Calculations on a neutral Ba vacancy in Ba2ZrTiO6 (Fm-3m) (40-atom cell) with DFT (PBEsol) yield a mean radial shift ⟨Δr⟩ of the defect's first neighbours (negative if inward) of 0.078 Å and a maximum atomic displacement in the host lattice of 0.080 Å.

Calculations on a neutral Al-on-Li antisite in LiPtAl2 (Fm-3m) (32-atom cell, from the pure elements) with DFT (LDA) (remark: doubtful: it includes the strain energy of another functional's geometry) yield an E_form of 1.87 eV.

Calculations on trigonal Au3MgZn2 (#164) with DFT (PBEsol) yield a calculated density of 12.92 g cm⁻³, a mean NN distance of 2.672 Å, an a of 4.475 Å, a length of lattice vector c of 5.528 Å, a mean separation ⟨d⟩ between zinc and its 8 closest neighbors of 2.732 Å and a mean separation ⟨d⟩ between magnesium and its 8 closest neighbors of 2.819 Å.

Calculations on tetragonal SnCSi6 (#111) with DFT (LDA) yield a calculated density of 3.425 g cm⁻³, a mean NN distance of 2.139 Å, a mean separation ⟨d⟩ between tin and its 4 closest neighbors of 2.485 Å and a mean separation ⟨d⟩ between carbon and its 4 closest neighbors of 1.988 Å.

With DFT (PBE), we obtain for monoclinic WSSe (#8) (remark: doubtful: it includes the strain energy of another functional's geometry) a formation energy of -0.67 eV atom⁻¹.

Calculations on a (010)-oriented surface of monoclinic HfZrO4 (HZO) (#7) (15.7 Å film) with DFT (PBEsol) yield a CBM depth below vacuum of 3.55 eV.

With DFT (PBE), we obtain for orthorhombic YRe2SiC (#63) an a of 3.952 Å, a b-axis lattice constant of 10.93 Å, a length of lattice vector c of 7.277 Å, a calculated density of 10.60 g cm⁻³, a mean NN distance of 2.211 Å and a mean separation ⟨d⟩ between yttrium and its 4 closest neighbors of 2.726 Å.

With DFT (r2SCAN), we obtain for tetragonal RuIrO4(100) surface (#113) (6.7 Å film) a surface energy per unit area of 2.13 J m-2.

Calculations on Cu5AuSn2 (Amm2) with PET-OMAD-S (machine-learned potential) yield a bulk elastic modulus of 112 GPa.

Calculations on the (110) surface of chalcopyrite CuInSe2 (I-42d) (8.2 Å film) with DFT (LDA) yield a CBM depth below vacuum of 4.48 eV. Experiment gives CuInSe2 (chalcopyrite, I-42d) an electron affinity of 4.6 eV (p-type).

Calculations on hexagonal Rh3Al (#194) with rSCAN yield a D(E) averaged from about 0.4 eV below to about 0.4 eV above EF of 0.841 states/eV per atom.

Calculations on a vanadium substitutional on W in tetragonal tungsten disilicide (#139) (under -2.4% of biaxial strain in the (001) plane, 1 in 9) with RPBE (remark: doubtful: it includes the strain energy of another functional's geometry) yield a ΔE_sub of -0.56 eV.

Calculations on Mg2Cd3HgTe6 (C2) with PET-MAD-S 1.6+D3(BJ) (machine-learned potential) yield a transverse wave speed cT in a polycrystalline solid of 1.438 km/s and an elastic Debye temperature θD of 148.9 K.

With rev-vdW-DF2, we obtain for a freestanding sheet of trigonal ZrSSe (#164) (3 layers) a calculated minimum direct band gap of 1.194 eV.

With DFT (PBEsol), we obtain for orthorhombic Si3Ge2Sn (#44) a volume of 23.1 Å³/atom.

With DFT (LDA), we obtain for an As substitutional on Ge (As_Ge) (site 3 of 6) in monoclinic SiGe (#8) (1 in 18) a calculated occupied-unoccupied gap of 0.000 eV.